Computed values

[DFT (r2SCAN)] tetragonal Ga4PtRh3Y2 (No. 115): mean Bader basin volume (Y) = 15.6 Å³, mean Bader basin volume (Rh) = 21.9 Å³, mean Bader basin volume (Pt) = 22.6 Å³, mean Bader basin volume (Ga) = 14.6 Å³
[r2SCAN shifted to the HSE06 gap] tetragonal BeMgSi2As4 (No. 82): refractive index at 589 nm (across c) = 3.41, refractive index at 589 nm (along c) = 3.50
[r2SCAN+rVV10] monoclinic SnY6Sb5 (No. 12): states at the Fermi level = 0.27 per eV per atom
[r2SCAN+U+rVV10] monoclinic CsFeH3CP2O10 (No. 14): Neel temperature = 31 K, mean field temperature = 81 K, Curie Weiss temperature = -82 K, magnon bandwidth = 8.4 meV, fastest magnon speed = 5.4 km/s